Computed values

trigonal AlCo₂Si₂ [P-3m1] was studied in HSE12s, where its DOS within ~0.4 eV of EF equals 0.238 states/eV per atom. Within HSE06, a substitutional Cd impurity at the Pd site in tetragonal CuPd₂Sc [P4/mmm] (1 out of 16) is found to have a DOS within ~0.4 eV of EF of 0.366 states/eV per atom. Within r2SCAN, Sr substituting for Ba in BaRh3Ge2 [P6/mmm] (1 in 6) is found to have a DOS within ~0.4 eV of EF of 0.343 states/eV per atom. A neutral vacant Al site in tetragonal AlRu₂Ta₃ [P4/mmm] (periodic cell with 24 atoms) was studied in PBEsol, where its DOS within ~0.4 eV of EF equals 0.752 states/eV per atom. A substitutional As impurity at the Ge site (site 2 of 6) in monoclinic CGe₆Si₅ [Pm] (1 out of 12) was studied in r2SCAN, where its DOS within ~0.4 eV of EF equals 0.124 states/eV per atom. Within r2SCAN+SOC, trigonal C₄NbSiTi₂ [P3m1] is found to have a DOS within ~0.4 eV of EF of 0.321 states/eV per atom. A substitutional Hg impurity at the Au site (next to 4 In and 4 Sb) in trigonal Au₃BiIn₃Sb₂ [P3m1] (1 out of 12) was studied in r2SCAN, where its DOS within ~0.4 eV of EF equals 0.386 states/eV per atom. Within PBEsol, a neutral Se vacancy (next to 1 Sn and 2 Ti) in a sheet of ZrTi2SnSe8 (24-atom cell) is found to have a DOS within ~0.4 eV of EF of 0.276 states/eV per atom. Ti8CN4 [R-3m] was studied in rMS-RPBEl, where its DOS within ~0.4 eV of EF equals 0.523 states/eV per atom. Zn substituting for Al in YCu2Al3 [P6/mmm] (1 in 18) was studied in PBEsol, where its DOS within ~0.4 eV of EF equals 0.268 states/eV per atom. A neutral Co interstitial in orthorhombic CoHfSi [Pnma] (periodic cell with 24 atoms) was studied in r2SCAN, where its DOS within ~0.4 eV of EF equals 0.556 states/eV per atom. Within OFR2, a neutral vacant Ge site in orthorhombic C₃GeSi₄ [Pmn2₁] (periodic cell with 32 atoms) is found to have a DOS within ~0.4 eV of EF of 0.114 states/eV per atom. Within LDA, Sc2NiIn [P4/mmm] is found to have a DOS within ~0.4 eV of EF of 0.714 states/eV per atom. monoclinic GeSi₅Sn₆ [Pm] was studied in HISS, where its DOS within ~0.4 eV of EF equals 0.014 states/eV per atom. Within r2SCAN, a substitutional Cu impurity at the Zn site in orthorhombic AgMg₅Zn₂ [Fmmm] (1 out of 8) is found to have a DOS within ~0.4 eV of EF of 0.293 states/eV per atom. Ta3CrC4 [P4/mmm] was studied in r2SCAN, where its DOS within ~0.4 eV of EF equals 0.334 states/eV per atom, its spin polarisation in the vicinity of the Fermi level equals 22.07 % and its maximum spin magnetic moment on a single atom equals 2.514 μB. Ti4N [Cmmm] was studied in AM05, where its DOS within ~0.4 eV of EF equals 0.930 states/eV per atom. A neutral vacant Ag site in cubic AgInNi₄ [F-43m] (periodic cell with 24 atoms) was studied in HSE06 (remark: not the ground state; doubtful), where its DOS within ~0.4 eV of EF equals 0.663 states/eV per atom. A neutral Rh vacancy in TaRhNi2 [Amm2] (32-atom cell) was studied in HSE06, where its DOS within ~0.4 eV of EF equals 0.292 states/eV per atom. A neutral As interstitial in monoclinic AsGa₄N₂P [Cm] (periodic cell with 32 atoms) was studied in LDA, where its DOS within ~0.4 eV of EF equals 0.171 states/eV per atom. A substitutional vanadium impurity at the Ru site in marcasite-type ruthenium dinitride (1 out of 8) was studied in MS-PBEl, where its DOS within ~0.4 eV of EF equals 0.411 states/eV per atom, its spin polarisation in the vicinity of the Fermi level equals 6.76 %, its total spin moment per cell equals 0.658 μB and its maximum spin magnetic moment on a single atom equals 0.952 μB. Within r2SCAN, a substitutional Zn impurity at the Fe site in hexagonal CoFe₃Nb₂ [P6₃/mmc] (1 out of 18) is found to have a DOS within ~0.4 eV of EF of 1.000 states/eV per atom, a spin polarisation in the vicinity of the Fermi level of 11.92 %, a total spin moment per cell of 50.32 μB and a maximum spin magnetic moment on a single atom of 2.654 μB. A substitutional Mg impurity at the Mo site (6-fold site) in tetragonal B₂Mo₃ [P4/mbm] (Mg doping level: 8.33%) was studied in LAK, where its DOS within ~0.4 eV of EF equals 0.417 states/eV per atom. Within PBEsol, a substitutional Sc impurity at the Ti site in tetragonal FePtTi₂ [P4/mmm] (1 out of 16) is found to have a DOS within ~0.4 eV of EF of 0.905 states/eV per atom. Within TASK, the neutral C interstitial in monoclinic N₆TiVW₄ [Pm] (periodic cell with 24 atoms) is found to have a DOS within ~0.4 eV of EF of 0.344 states/eV per atom. Within r2SCAN, a neutral La interstitial in monoclinic La₂SnZn₅ [P2₁/m] (periodic cell with 32 atoms) is found to have a DOS within ~0.4 eV of EF of 0.418 states/eV per atom. monoclinic HfN₅Ti₃V [Cm] was studied in HSE06, where its DOS within ~0.4 eV of EF equals 0.266 states/eV per atom. Within r2SCAN+rVV10, a neutral Pd-on-In antisite in cubic InPd₄Sr [F-43m] (periodic cell with 24 atoms) is found to have a DOS within ~0.4 eV of EF of 0.515 states/eV per atom. Within vdW-DF-C09, the neutral H interstitial in orthorhombic Hf₂Ir₅Pt [Pbam] (periodic cell with 32 atoms) is found to have a DOS within ~0.4 eV of EF of 0.543 states/eV per atom. L12 Co₃V was studied in optPBE-vdW, where its DOS within ~0.4 eV of EF equals 0.993 states/eV per atom. trigonal C₃Mo₄N₅Ti₄ [P3m1] was studied in r2SCAN+rVV10, where its DOS within ~0.4 eV of EF equals 0.491 states/eV per atom. Within PBEsol, Zn7Ga3 [P-1] is found to have a DOS within ~0.4 eV of EF of 0.272 states/eV per atom.